Computed values

Nb6SnGeC2 [Amm2]
functional: PET-OMat-S (machine-learned potential)
aggregate shear-wave velocity V$_{S}$: 3.073 km/s
θ$_{D}$ from the mean sound velocity: 408.2 K

Cu$_{2}$HgSiSSe$_{3}$ [No. 8], (010) surface, 8.0 Å thick layer
functional: r2SCAN
E$_{vac}$ − E$_{CBM}$: 4.41 eV

CaSb [P63/mmc]
functional: r2SCAN
cell parameter a: 4.791 Å
cell length c: 6.565 Å

Co-Ag-Cu compound Co$_{2}$Ag$_{3}$Cu [No. 156], (11-20) surface, 5.4 Å thick layer
functional: PBEsol
E$_{vac}$ − E$_{F}$: 4.39 eV

AgGeTaO5 [C2/c], neutral Ge vacancy, 32-atom cell
functional: r2SCAN
average outward displacement of the defect's nearest neighbors: 0.200 Å
maximum atomic displacement in the host lattice: 2.231 Å

V-Mo compound V$_{4}$Mo$_{5}$ [No. 12], neutral Mo vacancy defect (site 2 of 3), 36-atom supercell, V-rich conditions
functional: GAM
remark: doubtful: it includes the strain energy of another functional's geometry
defect formation energy: 5.04 eV

L12 TaRh3 [Pm-3m]
functional: HSE06
electronic DOS in a window of about ±0.4 eV centered on the Fermi energy: 0.395 states/eV per atom

W$_{3}$MoGeSi$_{7}$ [No. 44]
functional: PBEsol
electronic DOS in a window of about ±0.4 eV centered on the Fermi energy: 0.142 states/eV per atom

Ag-Cu-Ni-Sn compound AgCuNiSn [No. 166], (10-10) surface, 5.0 Å thick layer
functional: LDA
theoretical energy band gap: 0.00 eV

strontium gold phosphide (SrAuP) [No. 119], (100) surface, 6.4 Å thick layer
functional: r2SCAN
average distance from each atom to its closest neighbor: 2.599 Å
slab thickness d between the centres of the outermost atoms: 4.600 Å
minimum atomic pair distance r$_{min}$: 2.179 Å

Cs2PbF2Cl2 [I4/mmm], (100) surface, 4.9 Å film
functional: N12-SX
theoretical lowest direct band-gap energy E$_{dir}$: 5.287 eV

silver copper fluoride (AgCuF$_{6}$) [No. 148], (10-10) surface, 4.5 Å thick layer
functional: optPBE-vdW
IP: 9.08 eV

zinc chromium telluride (ZnCr$_{2}$Te$_{4}$) [No. 227], neutral Cr vacancy defect, supercell of 28 atoms
functional: PBEsol+DMFT
long-time d-shell moment in the paramagnet (maximum over sites): 3.431 μB
largest instantaneous d-shell moment m$_{inst}$: 3.634 μB

Sr-La-Cu compound Sr$_{2}$LaCu$_{9}$ [No. 12], Li incorporated on the Cu sublattice (site 3 of 3), substituted fraction x = 1/27
functional: r2SCAN+SOC
remark: doubtful: it includes the strain energy of another functional's geometry
substitutional energy: 0.21 eV

Pt-Cu compound PtCu$_{4}$, (001)-cut slab, thickness ~7 Å, Fe replacing the outermost Cu atoms
functional: HSE06
theoretical energy band gap: 0.00 eV

Co-Ga compound Co$_{7}$Ga$_{3}$ [No. 12], (010) surface, 8.1 Å thick layer
functional: HSE06
remark: doubtful: the cells may be in different spin or electronic states, so their differences needn't come from the stated change
electronic DOS in a window of about ±0.2 eV centered on the Fermi energy: 0.213 states/eV per atom
spin polarization near the Fermi level: 29.01 %
largest local magnetic moment (spin contribution): 2.274 μB

Sc4GeTe4 [C2/m], (110) surface, 15.1 Å film
functional: r2SCAN
surface energy γ: 1.02 J/m2

Mg-Pt-In compound Mg$_{12}$PtIn$_{3}$ [No. 123], Cd incorporated on the In sublattice (site 2 of 2), substituted fraction x = 1/6
functional: HSE06
electronic DOS in a window of about ±0.4 eV centered on the Fermi energy: 0.363 states/eV per atom

lanthanum yttrium antimonide (La$_{5}$YSb$_{6}$) [No. 12], (010) surface, 20.4 Å thick layer
functional: PBEsol
E$_{vac}$ − E$_{F}$: 3.55 eV

Ta2NbVN4 [Pmm2], O substituting for N (next to 1 Nb, 3 Ta and 2 V), 1 in 16
functional: r2SCAN
substitutional energy: -1.12 eV

Zr$_{4}$InC$_{2}$S [No. 187], neutral C vacancy defect, supercell size: 32 atoms, reference: pure elements
functional: r2SCAN
defect formation energy: 3.55 eV

Gd3AlO6 [Cmc21]
functional: PBEsol
cell parameter a: 8.892 Å
length of lattice vector b: 11.14 Å
cell length c: 5.402 Å

CoNi2Pt2Pd [I-4m2]
functional: HSE06
electronic DOS in a window of about ±0.4 eV centered on the Fermi energy: 0.436 states/eV per atom
spin polarization near the Fermi level: -31.39 %
largest local magnetic moment (spin contribution): 2.280 μB

Lu2C3N6 [R32], S substituting for N, 1 in 24
functional: MACE-MPA-0 (machine-learned potential)
substitutional energy: 1.27 eV

calcium germanide (Ca$_{5}$Ge$_{3}$) [No. 140]
functional: v2-sregTM
remark: doubtful: the average over energy may be far from the value at the Fermi level itself, and can even change the other way
electronic DOS in a window of about ±0.4 eV centered on the Fermi energy: 0.521 states/eV per atom

ordered Sr$_{0.5}$Ca$_{0.5}$O$_{2}$ [No. 12]
functional: LDA
m$_{h}$* (harmonic average over directions): 1.188 m0

TaIr [Pmma], Ca substituting for Ta (site 1 of 2), 1 in 12
functional: r2SCAN
cell parameter a: 13.82 Å
length of lattice vector b: 2.892 Å
cell length c: 4.836 Å
doped-site bond distance d$_{avg}$, averaged over the 12 nearest neighbours: 2.880 Å
relative change in mean atomic volume: 1.557 %

niobium sulfide (NbS$_{2}$), Se incorporated on the S sublattice in a sheet, substituted fraction x = 1/24
functional: PBEsol
E$_{vac}$ − E$_{F}$: 5.36 eV

tantalum gallium nitride (Ta$_{3}$Ga$_{2}$N) [No. 213]
functional: HSE06
remark: doubtful: it includes the strain energy of another functional's geometry
formation energy from the elements: -0.63 eV atom⁻¹

tin chloride (SnCl$_{2}$) [No. 12]
functional: optB86b-vdW
theoretical maximum gap around the Fermi energy: 2.012 eV
theoretical gap between the highest occupied and lowest unoccupied levels: 2.012 eV
experimental value: SnCl2 (Pnma): band gap 3.9 eV

W3Ni2N [P4132]
functional: HISS
electronic DOS in a window of about ±0.4 eV centered on the Fermi energy: 0.360 states/eV per atom

LiAlSe2 [Pna2_1], (010) slab, 16.5 Å thick film
functional: r2SCAN
IP: 6.44 eV